When TlHgAsS3 in Cmce, #64 is calculated with r²SCAN+rVV10, the valence-band separation Ev1 − Ev2 is 0.00 eV.
When intermetallic La2RhPt in P21/m, #11 is calculated with r2SCAN, the ⟨ε2^inter⟩ (800–2500 nm) is 19.
We ran HSE06 on 6H-perovskite Ba3InRu2O9 and found that its calculated direct gap Eg^dir is 1.65 eV.
We ran r2SCAN on intermetallic YHfCu4 in P4/mmm, #123 and found that its volume-normalized absorption cross section of a small nanosphere in water (400–700 nm) is 14 μm²/μm³ and its volume-normalized absorption cross section of a small nanosphere in water (700–1350 nm) is 5.7 μm²/μm³.
When scandium zirconium arsenide (Sc2ZrAs) in Cmcm, #63 is calculated with r2SCAN, the mean atomic volume is 21 Å³/atom.
We ran r2SCAN on tantalum vanadium iron boride (Ta2VFe5B2) in P4/mbm, #127 and found that its Vzz at the Ta nucleus is 10.3 ×10²¹ V/m², its EFG asymmetry parameter η at the Ta site is 0.18, its Ta NQCC (absolute value) is 790 MHz, its highest-frequency Ta NQR line is 169 MHz, its Vzz at the V nucleus is -0.96 ×10²¹ V/m² and its EFG asymmetry parameter η at the V site is 0.00.
We ran r2SCAN on BaSr2Ag2Sn2 in R-3m and found that its interband ε2 at 3 eV is 10 and its interband ε2 at 5 eV is 5.2.
When cesium potassium sulfide (Cs3KS4) in Immm, #71 is calculated with r²SCAN+rVV10, the average QTAIM charge of Cs is 0.78 e, the average QTAIM charge of K is 0.80 e and the average QTAIM charge of S is -0.79 e.